Computed values

When a neutral aluminum-on-silver antisite defect (AlAg) (site 4 of 4) in Ag2Al (#8) (supercell size: 36 atoms, chemical potential limit: Al-rich) is calculated with r²SCAN+D4, the energy of formation is 0.1 eV.
When neutral hydrogen at an interstitial site (H(i)) in Ba2SrAg6 (#162) (relative to the pure elements, supercell of 27 atoms) is calculated with r²SCAN+D3(BJ)-ATM+SOC (remark: doubtful: it includes the strain energy of another functional's geometry), the energy of formation is -0.1 eV.
We ran N12 on a neutral Cl vacancy in Ba2NiTe4O10Cl2 (P-1) (38-atom cell, from the pure elements) (remark: doubtful: it includes the strain energy of another functional's geometry) and found that its energy of formation is 2.2 eV.
When neutral copper at an interstitial site (Cu(i)) in ordered Sn0.375Ge0.25Si0.375 (#25) (relative to the pure elements, supercell of 32 atoms) is calculated with HSE06 (remark: doubtful: it includes the strain energy of another functional's geometry), the energy of formation is 1.5 eV.
When a neutral indium-on-palladium antisite defect (InPd) in Y2Rh3PdIn2 (#156) (relative to the pure elements, supercell of 32 atoms) is calculated with PET-OMat-S (machine-learned potential), the energy of formation is 0.6 eV.
When a neutral vacant thallium site (VTl) in Rb2NaTlF6 (#225) (relative to the pure elements, supercell of 40 atoms) is calculated with r2SCAN (remark: doubtful: the cell's symmetry or starting geometry may have kept it from a lower structure), the energy of formation is 11.2 eV.
We ran HSE06 on a neutral native nitrogen interstitial (N(i)) in Zr4InGeN2 (#187) (relative to the pure elements, supercell of 32 atoms) (remark: doubtful: it includes the strain energy of another functional's geometry) and found that its energy of formation is 0.5 eV.
When a neutral native barium interstitial (Ba(i)) in BaFeO6I (#149) (relative to the pure elements, supercell of 27 atoms) is calculated with r2SCAN (remark: not the ground state; doubtful), the energy of formation is -2.2 eV.
We ran HSE06 on a neutral manganese-on-zirconium antisite defect (MnZr) in ZrNbMn4 (#216) (relative to the pure elements, supercell of 24 atoms) (remark: doubtful: it includes the strain energy of another functional's geometry) and found that its energy of formation is 0.4 eV.
We ran BEEF-vdW on a neutral zinc-on-silver antisite defect (ZnAg) (site 4 of 4) in Ag9Zn2Ga (#123) (relative to the pure elements, supercell of 24 atoms) (remark: doubtful: it includes the strain energy of another functional's geometry) and found that its energy of formation is -0.2 eV.
We ran TM on a neutral native zinc interstitial (Zn(i)) in HgZn5Se6 (#146) (relative to the pure elements, supercell of 24 atoms) (remark: doubtful: it includes the strain energy of another functional's geometry) and found that its energy of formation is 1.8 eV.
When a neutral native niobium interstitial (Nb(i)) in TaNbO5 (#10) (relative to the pure elements, supercell of 28 atoms) is calculated with r2SCAN, the energy of formation is 1.0 eV.
We ran PBEsol on a neutral vacant gallium site (VGa) in Ba8ZnGa2 (#2) (relative to the pure elements, supercell of 33 atoms) and found that its energy of formation is 1.3 eV.
We ran HSE06 on a neutral vacant oxygen site (VO) (site 2 of 6) in Cd3B2O6 (#2) (relative to the pure elements, supercell of 44 atoms) (remark: doubtful: it includes the strain energy of another functional's geometry) and found that its energy of formation is 4.9 eV.
When a neutral native nickel interstitial (Ni(i)) in MgNi6Ga8 (#148) (relative to the pure elements, supercell of 30 atoms) is calculated with r2SCAN, the energy of formation is -0.1 eV.
When a neutral Zn vacancy in BaCaZnS3 (Cmcm) (36-atom cell, from the pure elements) is calculated with SevenNet-0 (machine-learned potential), the energy of formation is 2.6 eV.